compound & space group & case & theory & result & experimental value \\
\hline
S$_5$Sc$_4$Se & C2/m, no. 12 & temperature: 300, mass of: Se, mass: 127.6 & Boltzmann equation in r2SCAN, with Se's mass set to 127.6 & average lattice thermal conductivity at 300 K (BTE, r2SCAN) with the atomic mass of one element changed 4.79 W/mK; phonon thermal conductivity κ$_{ph}$ in the highest-κ direction at 300 K, from the Boltzmann equation with r2SCAN and a modified mass for one element 7.63 W/mK; lowest directional κ$_L$ at 300 K (r2SCAN, phonon BTE, mass of one element altered) 2.60 W/mK; r2SCAN-BTE phonon thermal conductivity anisotropy factor (highest/lowest direction) at 300 K after changing the atomic mass of one element 2.93; κ$_{lat}$ (avg., isotopically pure, 300 K, r2SCAN-BTE, mass of one element modified) 4.84 W/mK; r²SCAN BTE mode-averaged phonon linewidth normalized by frequency at 300 K with mass substitution on one element 1.50 % & - \\
Mg$_3$O$_4$Zn & Pm$\bar{3}$m, no. 221 & - & DFT (r2SCAN) & density ρ 4.46 g/cm3; formation energy with respect to competing phases 22 meV per atom; energy of cohesion 4.86 eV per atom & - \\
GaLiS$_5$Zn$_3$ & P1, no. 1 & - & r2SCAN+rVV10 & volume per atom 19.5 Å³/atom & - \\
defect chalcopyrite CdIn$_2$Te$_4$ & - & - & an optimally tuned hybrid with spin-orbit coupling & theoretical E$_g$ 1.60 eV & band gap = 1.15 eV (indirect) \\